DFT results

## pristine Ru(0001), dicarbonyl(cyclopentadienyl)cobalt adsorbed on a full inhibitor layer of acetylacetone (enol) (bound by Hacac → C5H7O2* + ½ H2; 2.5 per nm²), less one molecule per cell,, 1.57 nm² cell
r²SCAN+rVV10 results
remark: not checked against measurements
energy of molecular adsorption, with negative values meaning bound: -0.84 eV

## amorphous SiO2 with 4.1 OH per 100 Å² of surface, (ethylcyclopentadienyl)(pyrrolyl)ruthenium adsorbed, 1.45 nm² cell
ωB97M-V//r²SCAN+rVV10 results
remark: not checked against measurements; one patch of a glass that a learned potential made; the slab has a lower form
energy of molecular adsorption, with negative values meaning bound: -1.49 eV